Simulation summary

At the r²SCAN+rVV10 level, the reaction O-H* + Hf(MeCp)2Me(OMe) → O-Hf(MeCp)2Me* + MeOH (Hf(MeCp)2Me(OMe) = methoxo(methyl)bis(methylcyclopentadienyl)hafnium) at a full inhibitor layer of ethanol (bound by EtOH + OH* → C2H5O* + H2O; 5.9 per nm²), less one molecule per cell, on a-HfO2 with an OH site density of 6.7 sites/nm² (simulation cell cross-section 1.19 nm²) (remark: a spectator ligand has slipped on or left its metal; one patch of a glass that a learned potential made) shows a net Bader charge of the reacting H atom at the TS of 0.62 e and a net Bader charge of the reacting Hf atom at the TS of 2.31 e.